Calculated properties

DD-r²SCAN run on alpha-quartz silicon(IV) oxide, H_{i}–P_{Si} center, net spin 0 μB at charge +2 and 1 μB at charge +1 (remark: it has rearranged away from the named sites; one charge is never the lowest (negative U); the pair isn't bound at some charges; one vibration describes it poorly; from an extrapolated curve; such values missed their lab check) finished: Huang–Rhys factor for lattice relaxation after the charge-state change +2 → +1, evaluated in charge state +1 = 110